{"formula": "PtAl2", "sg": "Fm-3m", "case": "S trapped at a vacancy of Al, S next to 4 Pt and 6 Al", "xc": "RPBE on rescaled r2SCAN geometries", "remark": "not checked against measurements; the lowest interstitial has a host atom off its site, which may take a high barrier to reach; in the undisturbed crystal it would dissolve less, bind to vacancies much more strongly and perhaps move faster", "binding energy of interstitial S to the vacancy (positive if they attract, without zero-point energy) [eV]": 0.64, "binding energy of interstitial S to the vacancy (positive if they attract, with zero-point energy from r2SCAN) [eV]": 0.64}
{"formula": "cubic intermetallic RhAl", "sg": "Pm-3m", "case": "V_Al–S complex, S with 8 Rh and 5 Al neighbors", "xc": "RPBE on rescaled r2SCAN geometries", "remark": "not checked against measurements; the small cell strains the interstitial, raising its energy", "binding energy of interstitial S to the vacancy (positive if they attract, without zero-point energy) [eV]": 3.13, "binding energy of interstitial S to the vacancy (positive if they attract, with zero-point energy from r2SCAN) [eV]": 3.17}
{"formula": "orthorhombic molybdenum carbide Mo2C", "sg": "Pbcn", "case": "V_Mo–S complex, S adjacent to 4 Mo and 2 C, with off-site displacement of host C", "xc": "RPBE on rescaled r2SCAN geometries", "remark": "not checked against measurements; the lowest interstitial has a host atom off its site, which may take a high barrier to reach; in the undisturbed crystal it would dissolve less, bind to vacancies more strongly and perhaps move faster", "binding energy of interstitial S to the vacancy (positive if they attract, without zero-point energy) [eV]": 2.78, "binding energy of interstitial S to the vacancy (positive if they attract, with zero-point energy from r2SCAN) [eV]": 2.80}
{"formula": "cubic Co", "sg": "Fm-3m", "case": "S bound to a monovacancy, FM order, CN(S–Co) = 12", "xc": "RPBE", "remark": "not checked against measurements; it has a very soft mode at the vacancy, so its vibrations are rough", "binding energy of interstitial S to the vacancy (positive if they attract, with zero-point energy) [eV]": 2.71}